DFT results

RPBE on r2SCAN geometries predicts that an extra Sb atom in amorphous Ta4N5 (relaxed from the largest voids, mean over sites) (remark: the same calculation in r2SCAN missed its lab check; a learned potential made the glass; an estimate, as the glass settled further at some sites; single hops understate the barrier to diffusion) has a solution energy at the transition state of the lowest-barrier hop (bulk Sb reference) of 4.16 eV.
r2SCAN predicts that an added Zr atom in a-TiB2 (atom relaxed after insertion at the largest voids, unweighted mean over sites) (remark: this method missed its lab check; a learned potential made the glass; an estimate, as the glass settled further at some sites; single hops understate the barrier to diffusion) has a solution energy at the transition state of the lowest-barrier hop (bulk Zr reference) of 2.61 eV.
r2SCAN predicts that an added Mg atom in a-Ru72B28 (atom relaxed after insertion at the largest voids, unweighted mean over sites) (remark: not checked against measurements; a learned potential made the glass; other atoms move most in some hops) has a solution energy at the transition state of the lowest-barrier hop (bulk Mg reference) of 2.76 eV.
PBEsol on r2SCAN geometries gives an added W atom in a-Ti37Al27C36 (atom relaxed after insertion at the largest voids, unweighted mean over sites) (remark: the same calculation in r2SCAN missed its lab check; a learned potential made the glass; an estimate, as the glass settled further at some sites; other atoms move most in some hops; single hops understate the barrier to diffusion) a solution energy at the transition state of the lowest-barrier hop (bulk W reference) of 2.22 eV.
PBEsol on r2SCAN geometries gives an added Sn atom in a-Cu50Zr50 (atom relaxed after insertion at the largest voids, unweighted mean over sites) (remark: not checked against measurements; a learned potential made the glass; other atoms move most in some hops) a solution energy at the transition state of the lowest-barrier hop (bulk Sn reference) of 0.65 eV.
RPBE on r2SCAN geometries gives an added Sb atom in a-Ru46W28N26 (atom relaxed after insertion at the largest voids, unweighted mean over sites) (remark: the same calculation in r2SCAN missed its lab check; a learned potential made the glass; an estimate, as the glass settled further at some sites; single hops understate the barrier to diffusion) a solution energy at the transition state of the lowest-barrier hop (bulk Sb reference) of 2.46 eV.
RPBE on r2SCAN geometries predicts that an added Ti atom in a-Zr41Si11N48 (atom relaxed after insertion at the largest voids, unweighted mean over sites) (remark: the same calculation in r2SCAN missed its lab check; a learned potential made the glass; the electronic state varies in some hops; an estimate, as the glass settled further at some sites; single hops understate the barrier to diffusion) has a solution energy at the transition state of the lowest-barrier hop (bulk Ti reference) of 0.69 eV.
PBEsol on r2SCAN geometries gives an added Zn atom in a-Ir45Ta55 (atom relaxed after insertion at the largest voids, unweighted mean over sites) (remark: not checked against measurements; a learned potential made the glass; other atoms move most in some hops) a solution energy at the transition state of the lowest-barrier hop (bulk Zn reference) of 1.49 eV.